compound  space group  theory  reflectance (450 nm) [%]  reflectance (550 nm) [%]  reflectance (633 nm) [%]  reflectance (650 nm) [%]
LaAuSnS  R-3m  r2SCAN+rVV10  48  42  44  43
Sr4Bi3  I-43d  r2SCAN+rVV10  39  35  26  24
Ta3Mn  Immm  r²SCAN  59  60  61  62
ZrCrSi  #129  r²SCAN  43  52  52  52